First-principles data

Compound; Symmetry; System; experiment; Functional; Result
Cr3Si-type Mo3Al; -; bismuth incorporated on the molybdenum sublattice (Bi(Mo)), substitution level 1/24; -; DFT-r2SCAN; DOS within ~0.4 eV of EF 0.516 states/eV per atom
Cu2Sb-type MnAlGe; P4/nmm; -; ordered moment = 1.7 μB (Cu2Sb type, for Mn, M(I) site); DFT-HSE06; "DOS within ~0.4 eV of EF 0.298 states/eV per atom; near-EF spin polarization -18.44 %; largest on-site spin moment 3.848 μ_B"
Ni3Ge2; No. 13; arsenic incorporated on the germanium sublattice (As(Ge)) (6-fold site), substitution level 1/12; -; DFT-PBEsol; DOS within ~0.4 eV of EF 0.509 states/eV per atom
PtTeSe4; -; Li substituting for Pt in a sheet, 12.5% Li; -; DFT-PBEsol; DOS within ~0.4 eV of EF 0.342 states/eV per atom
Ti5MoC6; No. 12; -; -; DFT-PBEsol; DOS within ~0.4 eV of EF 0.284 states/eV per atom
BaCaZn2Ga2; No. 164; cadmium incorporated on the gallium sublattice (Cd(Ga)), substitution level 1/8; -; DFT-HSE06; DOS within ~0.4 eV of EF 0.414 states/eV per atom
Ba2Mg3Al; No. 166; neutral antisite barium on the magnesium sublattice (Ba(Mg)), 24-atom simulation cell; -; DFT-PBEsol; DOS within ~0.4 eV of EF 0.810 states/eV per atom
Ca2IrB; No. 160; neutral boron vacancy (V(B)), 28-atom simulation cell; -; mBEEF; DOS within ~0.4 eV of EF 0.538 states/eV per atom